rhombohedral BaTiO₃, Nb_Ti / HSE06 (remark: further charges may be stable) / zero phonon line (hole capture at charge 0) 3.40 eV / relaxation energy (hole capture at charge 0) 0.81 eV / mean phonon energy (hole capture at charge 0) 78 meV / lower bound on the Huang Rhys factor (hole capture at charge 0) 10.3 / classical barrier to nonradiative capture (hole capture at charge 0) 2.06 eV / emission peak if radiative (hole capture at charge 0) 2.59 eV
brannerite-type CdV₂O₆ (space group C2/m), Hᵢ / r2SCAN with HSE06 band edges / zero phonon line (hole capture at charge 0) 2.44 eV / relaxation energy (hole capture at charge 0) 0.76 eV / emission peak if radiative (hole capture at charge 0) 1.68 eV / emission width at 300 K (hole capture at charge 0) 0.60 eV
InF3 (space group R-3c), interstitial F / r2SCAN with HSE06 band edges / zero phonon line (electron capture at charge 0) 3.80 eV / relaxation energy (electron capture at charge 0) 2.60 eV / mean phonon energy (electron capture at charge 0) 47 meV / lower bound on the Huang Rhys factor (electron capture at charge 0) 55.8 / classical barrier to nonradiative capture (electron capture at charge 0) 0.14 eV / emission peak if radiative (electron capture at charge 0) 1.20 eV
InVO₄ (space group Cmcm), F_O, crystallographic site 8f, atomic coordinates (0, 0.25, 0.05) / r2SCAN with HSE06 band edges (remark: further charges may be stable) / zero phonon line (hole capture at charge 0) 3.21 eV / relaxation energy (hole capture at charge 0) 1.00 eV / mean phonon energy (hole capture at charge 0) 79 meV / lower bound on the Huang Rhys factor (hole capture at charge 0) 12.6 / classical barrier to nonradiative capture (hole capture at charge 0) 1.22 eV / emission peak if radiative (hole capture at charge 0) 2.21 eV